B2 ZnZr, face: (1 0 0)
functional: r2SCAN+rVV10
share of the equilibrium shape on {100}: 4 %